DFT results

| compound | space group | case | theory | result |
|---|---|---|---|---|
| 2H-MoTe2 | P63/mmc | -2% biaxial strain in the (0001) plane | rev-vdW-DF2 | strain perpendicular to the (0001) plane 1.075 % |
| NbCu | P-6m2, No. 187 | - | DFT (LDA) | volumetric mass density 9.015 g/cc; mean nearest-neighbour (NN) spacing 2.701 Å; lattice constant a 2.701 Å; c lattice constant 4.562 Å; average of the 12 shortest interatomic distances from the Nb site 2.732 Å |